Simulation summary

| compound | symmetry | case | theory | remark | result |
|---|---|---|---|---|---|
| α-quartz SiO2 | P3221 | S on O's site next to a vacancy of O, net spin 1 μB at charge -1 and 0 μB at charge -2, in a metastable form at charge -1 | HISS | the same atoms are lower as another defect; it has rearranged away from the named sites; such values missed their lab check | ΔE_rel at q = -1, initial geometry q = -2 3.30 eV; ΔE_rel at q = -2, initial geometry q = -1 2.35 eV |
| gas-phase EI fragmentation pathway AlCl2(NH3) + e⁻ → AlCl(NH3) + Cl⁺ + 2e⁻ | - | - | r²SCAN-D4//ωB97X-D3(BJ) | not checked against measurements | 0 K thermochemical threshold energy 17.05 eV |
| bare NiSi (010) substrate (Pnma axes, b < a, c) | - | C atom (in CH3Cl2Si; bonded to 3 H and Si) of reacted SiMeCl3 (split into CH3Cl2Si (on Ni and Si) and Cl (on Si)), at a coverage of 0.89/nm² | RPBE ΔSCF on r²SCAN+rVV10 geometries | its lab check passed, but had no case like this; the thin slab distorts; the surface is metastable, as it has a lower form; other products may be lower | C 1s core-level binding energy relative to EF (calibrated against one experimental peak) 284.34 eV |
| hydroxylated bixbyite Y2O3(111) with 3.1 bridging OH/nm² | - | reaction OH* + EtSH → SEt* + H2O (surface group's replacement), 1.94 nm² surface cell | ωB97M-V//r²SCAN+rVV10 | not checked against measurements; the product isn't quite the equation's; the saddle may be that of another motion | forward reaction barrier from the adsorbed state 0.04 eV; ETS − E(separated reactants) -0.71 eV; backward barrier from the adsorbed products 0.04 eV; effective energy barrier including the desorption step (largest climb from any state to any later state) 0.50 eV |
| CH3N(CH2)CH2O* → CH3N(CH2)CH2* + O* on Cu(111) | - | - | optB88-vdW//rev-vdW-DF2 | the same calculation in rev-vdW-DF2 missed its lab check; no saddle was found on the path; the top lies below the separated reactants or products | Ea along the proposed path (from the adsorbed reactant) 0.53 eV |
| silicon-doped tetragonal ZrO2 (P42/nmc) with 3.12% of cation sites taken by Si and 3.12% of O sites empty without charge compensation | - | relaxed lattice parameters and positions (zero stress), one Zr31SiO62 SQS, no configurational averaging | LDA | the same calculation in r2SCAN+rVV10 missed its lab check | average low-frequency dielectric constant at constant strain 33.7; ε_min^S (static, smallest principal value) 25.0; intermediate principal clamped static permittivity ε^S 37.7; maximum principal static dielectric constant, strain-clamped 38.4 |
| H elimination from adsorbed cyclo[CH2CH2CH2CH2CH] to adsorbed cyclo[CH2CH2CH2CHCH] plus adsorbed H on the Al-terminated Al3Ti(110) surface | - | - | optB88-vdW//rev-vdW-DF2 | not checked against measurements | reaction energy E_rxn, non-interacting separate adsorbates 0.40 eV |
| trigonally bonded (sp²) a-BN | - | one Kr atom, diffusion bottleneck of a single cell, in an B9N9 ring, centered 2.07 Å from the closest atom of the guest-free glass, closest contact d(Kr–N) = 2.60 Å | rev-vdW-DF2 on r²SCAN+rVV10 geometries | not checked against measurements; the glass is a bond-switching model; bonds of the glass change | ETS − E_gas for permeation (TS: highest point of the easiest path through the glass, gas: free-gas reference state) 2.03 eV; overall diffusion barrier along the optimal minimum-energy path (MEP) through the glass, referenced to the lowest-energy site 1.95 eV |